low-density a-InGaZnO<sub>4</sub> model with ρ = 4.75 g·cm⁻³, O atom (bonded to 1 In and 2 Zn; 3.36 Å from the defect) at an O vacancy (charge 0; the missing O was bonded to 1 In and 2 Zn; nearest metals In at 2.0 Å, Zn at 2.2 Å, Zn at 2.6 Å, Ga at 3.1 Å and Ga at 3.3 Å) / r²SCAN (remark: such values missed their lab check; a learned potential made the glass; includes a lasting rearrangement of the glass) / quadrupole coupling C_Q of ¹⁷O: 4.11 MHz / field-gradient asymmetry η: 0.35